Calculated properties

Within scalar-relativistic r2SCAN, an isolated neutral O–Xe atom pair (lowest-energy state found, ratio of the interatomic potential to the unscreened nuclear repulsion) (remark: not checked against measurements) is found to have a screening function φ(1.8 Å) of 0.000137, a screening function φ(2 Å) of 0.000139, a screening function φ(2.2 Å) of 0.000154, a screening function φ(2.4 Å) of 4.91e-05, a screening function φ(2.6 Å) of -7.73e-07 and a screening function φ(2.8 Å) of -2.06e-05. an isolated neutral Sr–Tc atom pair (lowest-energy state found, ratio of the interatomic potential to the unscreened nuclear repulsion) was studied in scalar-relativistic r2SCAN (remark: not checked against measurements), where its screening function φ(0.7 Å) equals 0.0239, its screening function φ(0.8 Å) equals 0.0169 and its screening function φ(0.9 Å) equals 0.0118. an isolated neutral Nb–I atom pair (lowest-energy state found, ratio of the interatomic potential to the unscreened nuclear repulsion) was studied in scalar-relativistic r2SCAN (remark: not checked against measurements), where its screening function φ(1.4 Å) equals 0.00254, its screening function φ(1.5 Å) equals 0.00181, its screening function φ(1.6 Å) equals 0.00126, its screening function φ(1.8 Å) equals 0.000538, its screening function φ(2 Å) equals 0.000122 and its screening function φ(2.2 Å) equals -0.000108. an isolated neutral V–Fe atom pair (lowest-energy state found, ratio of the interatomic potential to the unscreened nuclear repulsion) was studied in scalar-relativistic r2SCAN (remark: not checked against measurements; r2SCAN's free V atom has a configuration that isn't the lowest in CCSD(T)), where its screening function φ(1.4 Å) equals 0.000162, its screening function φ(1.5 Å) equals -0.000136 and its screening function φ(1.6 Å) equals -0.000281. an isolated pair of neutral Sb and Ba atoms (lowest electronic state found, the interaction energy over the bare nuclei's repulsion) was studied in scalar-relativistic r2SCAN (remark: not checked against measurements), where its screening function φ(0.35 Å) equals 0.0863, its screening function φ(0.4 Å) equals 0.0689, its screening function φ(0.45 Å) equals 0.0556, its screening function φ(0.5 Å) equals 0.0454, its screening function φ(0.6 Å) equals 0.0301 and its screening function φ(0.7 Å) equals 0.0210. Within scalar-relativistic r2SCAN, an isolated neutral Be–Zn atom pair (lowest-energy state found, ratio of the interatomic potential to the unscreened nuclear repulsion) (remark: not checked against measurements) is found to have a screening function φ(0.1 Å) of 0.493, a screening function φ(0.125 Å) of 0.429, a screening function φ(0.15 Å) of 0.374, a screening function φ(0.2 Å) of 0.285, a screening function φ(0.25 Å) of 0.218 and a screening function φ(0.3 Å) of 0.171. Within scalar-relativistic r2SCAN, an isolated neutral S–Te atom pair (lowest-energy state found, ratio of the interatomic potential to the unscreened nuclear repulsion) (remark: not checked against measurements) is found to have a screening function φ(0.25 Å) of 0.182, a screening function φ(0.3 Å) of 0.146, a screening function φ(0.35 Å) of 0.116, a screening function φ(0.45 Å) of 0.0762, a screening function φ(0.5 Å) of 0.0633 and a screening function φ(0.6 Å) of 0.0453. an isolated neutral As–Re atom pair (lowest-energy state found, ratio of the interatomic potential to the unscreened nuclear repulsion) was studied in scalar-relativistic r2SCAN (remark: not checked against measurements; lacks spin-orbit coupling, which matters here), where its screening function φ(1.6 Å) equals 0.000403, its screening function φ(1.8 Å) equals 2.6e-05, its screening function φ(2 Å) equals -0.000129 and its screening function φ(2.2 Å) equals -0.000173. an isolated pair of neutral Fe and Sr atoms (lowest electronic state found, the interaction energy over the bare nuclei's repulsion) was studied in scalar-relativistic r2SCAN (remark: not checked against measurements), where its screening function φ(2 Å) equals 6.89e-05, its screening function φ(2.2 Å) equals 6.43e-06 and its screening function φ(2.4 Å) equals -9.65e-05. Within scalar-relativistic r2SCAN, an isolated neutral Ga–Te atom pair (lowest-energy state found, ratio of the interatomic potential to the unscreened nuclear repulsion) (remark: not checked against measurements) is found to have a screening function φ(0.8 Å) of 0.0161, a screening function φ(0.9 Å) of 0.0110, a screening function φ(1 Å) of 0.00752, a screening function φ(1.1 Å) of 0.00517, a screening function φ(1.2 Å) of 0.00359 and a screening function φ(1.3 Å) of 0.00250. Within scalar-relativistic r2SCAN, an isolated pair of neutral Ni and Sb atoms (lowest electronic state found, the interaction energy over the bare nuclei's repulsion) (remark: not checked against measurements) is found to have a screening function φ(0.3 Å) of 0.129, a screening function φ(0.35 Å) of 0.101, a screening function φ(0.4 Å) of 0.0810, a screening function φ(0.45 Å) of 0.0655, a screening function φ(0.5 Å) of 0.0520 and a screening function φ(0.6 Å) of 0.0332. Within scalar-relativistic r2SCAN, an isolated pair of neutral Li and Tl atoms (lowest electronic state found, the interaction energy over the bare nuclei's repulsion) (remark: not checked against measurements; lacks spin-orbit coupling, which matters here) is found to have a screening function φ(1.3 Å) of 0.00459, a screening function φ(1.4 Å) of 0.00338, a screening function φ(1.5 Å) of 0.00248, a screening function φ(1.6 Å) of 0.00179, a screening function φ(1.8 Å) of 0.000875 and a screening function φ(2 Å) of 0.000284. Within scalar-relativistic r2SCAN, an isolated neutral Ga–Cd atom pair (lowest-energy state found, ratio of the interatomic potential to the unscreened nuclear repulsion) (remark: not checked against measurements) is found to have a screening function φ(0.7 Å) of 0.0225, a screening function φ(0.8 Å) of 0.0159, a screening function φ(0.9 Å) of 0.0113, a screening function φ(1 Å) of 0.00796, a screening function φ(1.1 Å) of 0.00548 and a screening function φ(1.2 Å) of 0.00377. an isolated neutral Te–Cs atom pair (lowest-energy state found, ratio of the interatomic potential to the unscreened nuclear repulsion) was studied in scalar-relativistic r2SCAN (remark: not checked against measurements), where its screening function φ(1.4 Å) equals 0.00268, its screening function φ(1.5 Å) equals 0.00204, its screening function φ(1.6 Å) equals 0.00153, its screening function φ(1.8 Å) equals 0.000853, its screening function φ(2 Å) equals 0.000439 and its screening function φ(2.2 Å) equals 0.000185. Within scalar-relativistic r2SCAN, an isolated pair of neutral He and Hg atoms (lowest electronic state found, the interaction energy over the bare nuclei's repulsion) (remark: not checked against measurements) is found to have a screening function φ(1.4 Å) of 0.00355, a screening function φ(1.5 Å) of 0.00274, a screening function φ(1.6 Å) of 0.00212, a screening function φ(1.8 Å) of 0.00129, a screening function φ(2 Å) of 0.000784 and a screening function φ(2.2 Å) of 0.000472. an isolated neutral N–Pb atom pair (lowest-energy state found, ratio of the interatomic potential to the unscreened nuclear repulsion) was studied in scalar-relativistic r2SCAN (remark: not checked against measurements; lacks spin-orbit coupling, which matters here), where its screening function φ(0.8 Å) equals 0.0178, its screening function φ(0.9 Å) equals 0.0124, its screening function φ(1 Å) equals 0.00859, its screening function φ(1.1 Å) equals 0.00583, its screening function φ(1.2 Å) equals 0.00381 and its screening function φ(1.3 Å) equals 0.00234.